O(2×2)/Ru(0001) surface with hcp-site O at 1/4 ML coverage, O atom (bonded to O, and to Ru of the surface) of intact adsorbed O2, coverage 0.99 per nm²
functional: r2SCAN on r2SCAN+rVV10 geometries
remark: at best metastable, as a reacted form is lower
Bader effective charge of oxygen in the ground state: -0.40 e
q_Bader(O) with the core hole (hole charge included): -0.32 e
ΔN_Bader of the adsorbate (core-hole state minus ground state, overestimates charge transfer): 0.83

monoclinic HfO2 [P21/c], Na substitutional on Hf, net spin 3 μB at charge +2 and 2 μB at charge +1
functional: DFT-HSE06
remark: the spin is unsure; the same atoms are lower as another defect; the host also self-traps holes; such energies were too low in their lab check
vertical photoionisation energy for hole release from charge state +2: 1.99 eV

vacant O site in amorphous In–Ga oxide (In:Ga = 1:5)
functional: HISS
remark: a learned potential made the glass; not checked against measurements
σ[ε(+2/0)], site-to-site: 0.46 eV
site-to-site variation (standard deviation) of the +2/0 level, after any energetically favourable hop at each charge: 0.33 eV
site-to-site spread (SD) of the +2/0 CTL, both charge states held at one site: 0.51 eV

Σ83 (735)[11-2] symmetric tilt grain boundary in rock-salt TiN
functional: DFT-r2SCAN
radius of the largest sphere that contains no nucleus: 2.04 Å